First-principles data

Q: What does HSE give for Mo_Al in aluminium nitride (AlN) (charge -1, spin 2, about C1 symmetry, nucleus: N with 3 Al at 1.86 Å and 1 Mo at 2.12 Å, 2.12 Å from the atom with the most spin)?
A: The net p spin on the atom (in its PAW sphere) is 0.018 electrons.

Task: estimate the HSE result for C on O's site next to Ta on Hf's site in monoclinic HfO2 (space group P21/c) (charge -2, spin 1/2, on the O site with 4 Hf at a mean 2.20 Å, about C1 symmetry, nucleus: O with 2 Hf at 2.03 to 2.11 Å and 1 Ta at 2.08 Å, 2.08 Å from the atom with the most spin).
Answer: net p spin on the atom (in its PAW sphere) 0.003 electrons

Task: estimate the HSE result for Y_Zr-Y_Zr in monoclinic zirconium oxide (charge -1, spin 1/2, about C1 symmetry, nucleus: O with 2 Zr at 2.00 to 2.14 Å and 1 Y at 2.18 Å, 2.87 Å from the atom with the most spin) (remark: this charge is never the stable one).
Answer: net p spin on the atom (in its PAW sphere) 0.030 electrons

Q: What does HSE give for Si on Al's site next to a vacancy of O in theta-Al2O3 (space group C2/m) (charge 0, spin 1/2, on the Al site with 4 O at a mean 1.77 Å and the O site with 3 Al at a mean 1.79 Å, about C1 symmetry, nucleus: O with 3 Al at 1.75 to 1.88 Å, 1.87 Å from the atom with the most spin)?
A: The net p spin on the atom (in its PAW sphere) is 0.030 electrons.

Q: What does HSE give for Ca_Y-Ca_Y in cubic yttrium(III) oxide (charge -1, spin 1/2, on the Y site with 6 O at a mean 2.28 Å and the Y site with 6 O at a mean 2.28 Å, about C1 symmetry, nucleus: O with 4 Y at 2.25 to 2.37 Å, 2.89 Å from the atom with the most spin) (remark: this charge is never the stable one)?
A: The net p spin on the atom (in its PAW sphere) is 0.051 electrons.

Q: What does HSE give for Ca_Ga-Li_Ga in β-gallia (charge -2, spin 1/2, on the Ga site with 4 O at a mean 1.84 Å and the Ga site with 6 O at a mean 2.00 Å, about C1 symmetry, nucleus: O with 1 Ga at 1.93 Å, 1 Li at 1.95 Å and 1 Ca at 2.28 Å, with the most spin)?
A: The net p spin on the atom (in its PAW sphere) is 0.703 electrons.